r2SCAN predicts that Cu2HgSbSe2S2 (Cm, monoclinic) (2 + 2 superlattice) has an average distance between S and its 4 nearest neighbours of 2.438 angstrom and an average distance between Se and its 4 nearest neighbours of 2.557 angstrom.
PBEsol gives La2S3 (P21/m) an average distance between S and its 4 nearest neighbours of 2.911 angstrom.
r2SCAN predicts that InSeS (C2/m, monoclinic) has an average distance between S and its 4 nearest neighbours of 2.662 angstrom.
HSE06 gives ordered ZnInAsSe0.5S0.5 (Pm, monoclinic) (1 + 1 superlattice) an average distance between S and its 4 nearest neighbours of 2.505 angstrom and an average distance between Se and its 4 nearest neighbours of 2.581 angstrom.